Relaxed structures from a DFT study of the reaction SiH3* → SiH2* + H* (decomposition of an adsorbed fragment; the group's H moves to a surface As atom that is three or more bonds from its site, and its Si atom bonds to a surface Ga atom that is two bonds from its site) at a threefold atom at the trench's edge and the dimer atom that it bears (Ga-SiH3 and As-H) on otherwise clean GaAs(001)-β2(2×4)

They can include metastable forms and reference structures, such as a clean host or a free molecule. Learned potentials proposed many of the starting structures, and made any amorphous part.

A slab (As56Ga44H28Si), relaxed in r2SCAN+rVV10 with the first 56 atoms held:
129
Lattice="15.9741 0 0 0 15.9741 0 0 0 25" pbc="T T F"
H 0.833 0 6
H 3.16 0 6
H 7.154 0 6
H 8.82 0 6
H 11.147 0 6
H 15.141 0 6
H 3.16 3.994 6
H 4.827 3.994 6
H 7.154 3.994 6
H 11.147 3.994 6
H 12.814 3.994 6
H 15.141 3.994 6
H 0.833 7.987 6
H 3.16 7.987 6
H 7.154 7.987 6
H 8.82 7.987 6
H 11.147 7.987 6
H 15.141 7.987 6
H 3.16 11.981 6
H 4.827 11.981 6
H 7.154 11.981 6
H 11.147 11.981 6
H 12.814 11.981 6
H 15.141 11.981 6
As 1.997 0 6.994
As 5.99 0 6.994
As 9.984 0 6.994
As 13.977 0 6.994
As 1.997 3.994 6.994
As 5.99 3.994 6.994
As 9.984 3.994 6.994
As 13.977 3.994 6.994
As 1.997 7.987 6.994
As 5.99 7.987 6.994
As 9.984 7.987 6.994
As 13.977 7.987 6.994
As 1.997 11.981 6.994
As 5.99 11.981 6.994
As 9.984 11.981 6.994
As 13.977 11.981 6.994
Ga 1.997 1.997 8.406
Ga 5.99 1.997 8.406
Ga 9.984 1.997 8.406
Ga 13.977 1.997 8.406
Ga 1.997 5.99 8.406
Ga 5.99 5.99 8.406
Ga 9.984 5.99 8.406
Ga 13.977 5.99 8.406
Ga 1.997 9.984 8.406
Ga 5.99 9.984 8.406
Ga 9.984 9.984 8.406
Ga 13.977 9.984 8.406
Ga 1.997 13.977 8.406
Ga 5.99 13.977 8.406
Ga 9.984 13.977 8.406
Ga 13.977 13.977 8.406
As 4.013 2.006 9.806
As 11.974 1.963 9.758
As 0.047 2.078 9.759
As 8.005 2.087 9.808
As 8.003 5.905 9.803
As 4.014 5.979 9.809
As 4.013 10 9.805
As 8.007 10.044 9.813
As 11.974 9.951 9.757
As 0.048 10.06 9.759
As 8.004 13.895 9.806
As 4.014 13.968 9.811
As 12.048 5.989 9.914
As 15.954 5.952 9.898
As 15.957 13.941 9.896
As 12.048 13.979 9.9
Ga 8.06 0.005 11.067
Ga 4.065 7.992 11.145
Ga 8.084 7.961 11.091
Ga 4.076 0.001 11.158
Ga 12.332 0.071 11.223
Ga 15.78 0.106 11.159
Ga 12.298 8.073 11.244
Ga 15.767 8.091 11.163
Ga 12.164 3.873 11.294
Ga 4.091 3.989 11.283
Ga 12.209 11.879 11.26
Ga 15.915 11.91 11.344
Ga 4.098 11.983 11.289
Ga 8.054 11.971 11.34
Ga 15.899 3.92 11.351
Ga 8.071 4.007 11.357
As 10.145 7.945 12.447
As 1.94 8.005 12.449
As 6.08 7.998 12.449
As 10.151 15.972 12.416
As 1.949 0.014 12.451
As 6.09 0.002 12.46
As 14.075 0.724 12.816
As 14.026 3.263 12.819
As 2.082 3.987 12.76
As 6.06 3.971 12.828
As 10.072 3.999 12.768
As 14.066 8.732 12.82
As 14.036 11.27 12.81
As 2.087 11.984 12.759
As 6.066 11.987 12.839
As 10.092 11.983 12.765
Ga 2.683 1.85 13.824
Ga 9.497 1.857 13.796
Ga 2.636 6.14 13.8
Ga 2.671 9.847 13.816
Ga 9.515 9.839 13.783
Ga 2.67 14.134 13.805
Ga 9.469 14.127 13.797
Ga 5.94 6.166 14.027
Ga 6.083 1.783 14.111
Ga 10.197 6.12 14.096
Ga 6.053 9.791 14.086
Ga 6.078 14.186 14.1
H 13.355 6.02 14.741
As 8.057 6.827 15.193
Si 12.102 6.11 15.535
As 4.137 1.246 15.615
As 8.046 1.256 15.602
As 4.096 6.733 15.6
As 4.126 9.244 15.609
As 8.033 9.283 15.584
As 4.129 14.712 15.602
As 8.031 14.72 15.608
H 12.037 4.935 16.447
H 12.147 7.347 16.362
H 8.023 6.385 16.637

A slab (As56Ga44H28Si), relaxed in r2SCAN+rVV10 with the first 56 atoms held:
129
Lattice="15.9741 0 0 0 15.9741 0 0 0 25" pbc="T T F"
H 0.833 0 6
H 3.16 0 6
H 7.154 0 6
H 8.82 0 6
H 11.147 0 6
H 15.141 0 6
H 3.16 3.994 6
H 4.827 3.994 6
H 7.154 3.994 6
H 11.147 3.994 6
H 12.814 3.994 6
H 15.141 3.994 6
H 0.833 7.987 6
H 3.16 7.987 6
H 7.154 7.987 6
H 8.82 7.987 6
H 11.147 7.987 6
H 15.141 7.987 6
H 3.16 11.981 6
H 4.827 11.981 6
H 7.154 11.981 6
H 11.147 11.981 6
H 12.814 11.981 6
H 15.141 11.981 6
As 1.997 0 6.994
As 5.99 0 6.994
As 9.984 0 6.994
As 13.977 0 6.994
As 1.997 3.994 6.994
As 5.99 3.994 6.994
As 9.984 3.994 6.994
As 13.977 3.994 6.994
As 1.997 7.987 6.994
As 5.99 7.987 6.994
As 9.984 7.987 6.994
As 13.977 7.987 6.994
As 1.997 11.981 6.994
As 5.99 11.981 6.994
As 9.984 11.981 6.994
As 13.977 11.981 6.994
Ga 1.997 1.997 8.406
Ga 5.99 1.997 8.406
Ga 9.984 1.997 8.406
Ga 13.977 1.997 8.406
Ga 1.997 5.99 8.406
Ga 5.99 5.99 8.406
Ga 9.984 5.99 8.406
Ga 13.977 5.99 8.406
Ga 1.997 9.984 8.406
Ga 5.99 9.984 8.406
Ga 9.984 9.984 8.406
Ga 13.977 9.984 8.406
Ga 1.997 13.977 8.406
Ga 5.99 13.977 8.406
Ga 9.984 13.977 8.406
Ga 13.977 13.977 8.406
As 0.052 10.09 9.746
As 4.013 2 9.805
As 11.974 1.971 9.767
As 0.047 2.071 9.757
As 8.017 2.101 9.835
As 7.993 5.889 9.791
As 4.008 5.98 9.81
As 4.007 9.999 9.807
As 11.972 9.984 9.763
As 7.994 10.078 9.797
As 8.018 13.866 9.838
As 4.015 13.972 9.808
As 12.044 5.949 9.899
As 15.958 5.912 9.886
As 15.957 13.95 9.895
As 12.048 13.978 9.91
Ga 7.975 7.978 11.009
Ga 4.052 7.992 11.149
Ga 15.947 8.066 11.062
Ga 8.078 15.971 11.067
Ga 4.094 0 11.163
Ga 12.322 0.077 11.232
Ga 15.789 0.109 11.172
Ga 12.001 8.03 11.181
Ga 12.156 3.864 11.336
Ga 4.114 3.983 11.276
Ga 12.106 11.9 11.329
Ga 4.127 11.988 11.285
Ga 15.92 3.891 11.37
Ga 8.119 4.037 11.411
Ga 8.117 11.932 11.424
Ga 15.955 11.933 11.351
As 10.16 -0.001 12.434
As 9.93 7.997 12.381
As 14.02 8.841 12.41
As 1.961 0.015 12.452
As 1.947 8.008 12.493
As 6.039 8.003 12.455
As 6.106 15.971 12.465
As 14.078 0.723 12.821
As 14.041 3.261 12.832
As 2.099 3.971 12.753
As 6.068 3.973 12.834
As 14.042 11.3 12.806
As 2.108 11.995 12.759
As 6.071 11.976 12.849
As 10.131 4.073 12.882
As 10.119 11.846 12.915
Ga 2.697 1.842 13.834
Ga 9.533 1.872 13.826
Ga 2.615 6.109 13.821
H 14.187 8.338 13.82
Ga 2.688 14.142 13.812
Ga 9.541 14.075 13.801
Ga 2.656 9.874 13.85
Ga 5.904 6.165 14.031
Ga 6.101 1.779 14.113
Ga 10.19 6.31 14.149
Ga 6.067 9.789 14.11
Ga 6.103 14.174 14.099
Ga 9.985 9.603 14.237
As 7.975 6.84 15.212
H 12.907 7.966 15.32
Si 11.425 7.982 15.457
As 4.153 1.245 15.62
As 8.059 1.238 15.604
As 4.052 6.729 15.611
As 4.094 9.243 15.617
As 7.949 9.291 15.616
As 4.149 14.712 15.604
As 8.064 14.703 15.586
H 7.938 6.336 16.637
H 11.131 7.894 16.918
